{"compound": "wurtzite AlN", "space_group": "P63mc", "system": "O on N's site next to Si on Al's site, charge +1, spin 1/2, about Cs symmetry, nucleus: Al with 4 N at 1.87 to 1.92 Å, 3.02 Å from the atom with the most spin, mean of 2 alike", "method": "PBEsol on HSE06 geometries", "remark": "this charge is never the stable one; the isotropic part lacks core polarization", "isotropic hyperfine parameter a for ²⁷Al [MHz]": 35.0, "²⁷Al dipolar hyperfine coupling b (A_∥ = a_iso + 2b) [MHz]": 1.70}